formula  method  K0 [GPa]
eta-Ti4Ni2O  r2SCAN  170